Simulation summary

We ran r2SCAN meta-GGA on cleavage on the (111) plane of monoclinic gallium sesquioxide (Ga2O3) (C2/m, No. 12) (β-Ga2O3 type, a > c > b, monoclinic angle 104°, cut across a 1.16 Å interlayer spacing, O termination on both faces) (remark: not checked against measurements; a lower structure may be missing) and found that its relaxed work of separation W_sep in the 1×1 surface cell (both surfaces combined) is 3.07 J m⁻².
When cleavage through a sheet of Co on Ru sites in the (0001) plane of Ru (P63/mmc) (7.9 Co per nm² or 1 per 2 primitive cells of the plane, neutral cell, cut between atomic planes 2.13 Å apart) is calculated with r2SCAN meta-GGA (remark: not checked against measurements), the relaxed cleavage energy (sum over both faces) is 5.27 J m⁻².
When cleavage on the (011) plane of TiSi (Pnma) (FeB-type structure, axes b < c < a, cut between atomic planes 0.62 Å apart, with Si outermost on both sides) is calculated with r2SCAN meta-GGA (remark: not checked against measurements; r2SCAN probably overstates the clean faces' magnetism), the relaxed work of separation W_sep in the 1×1 surface cell (both surfaces combined) is 4.35 J m⁻², the rigid W_sep (both faces together, unrelaxed) is 4.51 J m⁻², the maximum traction under rigid separation is 33.2 GPa, the separation δ at maximum traction is 0.65 Å and the unrelaxed work of separation per bond broken is 0.81 eV.
We ran r2SCAN+rVV10 on r2SCAN geometries on cleavage through a sheet of interstitial H in the (111) plane of Rh (Fm-3m) (5.33 H per nm² or 1 per 3 primitive cells of the plane, neutral cell, cut between atomic planes 2.19 Å apart) (remark: not checked against measurements; r2SCAN probably overstates the clean faces' magnetism) and found that its relaxed cleavage energy (sum over both faces) is 4.60 J m⁻².
When cleavage on the (210) plane of cubic iridium (Ir) (Fm-3m, No. 225) (cleaved between atomic layers spaced 0.86 Å apart) is calculated with r2SCAN meta-GGA (remark: not checked against measurements), the relaxed work of separation W_sep in the 1×1 surface cell (both surfaces combined) is 6.68 J m⁻², the rigid W_sep (both faces together, unrelaxed) is 7.15 J m⁻², the maximum traction under rigid separation is 41.4 GPa, the separation δ at maximum traction is 0.5 Å and the unrelaxed work of separation per bond broken is 0.74 eV.
We ran r2SCAN+rVV10 on r2SCAN geometries on cleavage on the (0001) plane of NbSi2 (P6222) (C40 structure, cut between atomic planes 2.19 Å apart, with Nb and Si outermost on both sides) (remark: not checked against measurements; r2SCAN probably overstates the clean faces' magnetism) and found that its relaxed work of separation W_sep in the 1×1 surface cell (both surfaces combined) is 5.30 J m⁻², its rigid W_sep (both faces together, unrelaxed) is 5.43 J m⁻² and its ideal cleavage strength (rigid separation, estimated at the opening where the r2SCAN stress peaks) is 38.0 GPa.
When cleavage through a sheet of Sc on Cu sites in the (100) plane of cubic copper (Cu) (Fm-3m, No. 225) (1 Sc per 4 primitive in-plane unit cells (planar density 3.92 × 10¹⁴ cm⁻²), electrically neutral cell, fracture plane between layers initially 1.79 Å apart) is calculated with r2SCAN+rVV10 on r2SCAN geometries (remark: not checked against measurements), the relaxed cleavage energy (sum over both faces) is 3.61 J m⁻².
We ran RPBE on rescaled r2SCAN geometries on cleavage on the (100) plane of orthorhombic palladium monosilicide (PdSi) (Pnma, No. 62) (MnP-type structure, axes b < a < c, a corrugated cut whose sides interlock by 0.03 Å, with Pd outermost on both sides, reconstructed in a cell of 6.13 × 6.91 Å) (remark: not checked against measurements) and found that its relaxed cleavage energy (sum over both faces, most stable structure found in r2SCAN) is 2.41 J m⁻².
We ran HSE06 on r2SCAN geometries on cleavage on the (110) plane of cubic boron monoarsenide (BAs) (F-43m, No. 216) (interlayer spacing 1.69 Å at the cut, mixed B/As termination on both faces) (remark: not checked against measurements) and found that its relaxed work of separation W_sep in the 1×1 surface cell (both surfaces combined) is 3.29 J m⁻².